DFT results

formula & space group & case & functional & remark & drop in κ$_{lat}$ at room temperature [%] & Δ(1/κ) at room temperature [m K/kW] \\
\hline
zinc blende AlSb & - & Fe substituting for Al, q = -1, S = 4/2, without phonon–carrier scattering, n$_{def}$ = 1×10²⁰ cm⁻³ & r2SCAN + T-matrix and Boltzmann transport & this method missed its lab check on dopants that give free carriers; the defect's scattering is probably a little low; leaves out scattering by the defect's spin or reorientation & 47 & 14 \\
4H-SiC & P6$_{3}$mc, no. 186 & interstitial As atom, 4H host, orientation-averaged, 1×10²⁰ defects per cm³ in charge state +5, scattering by free electrons and holes omitted & r2SCAN + T-matrix and Boltzmann transport & this method missed its lab check on dopants that give free carriers; the defect's scattering is probably a little low & 61 & 3.7 \\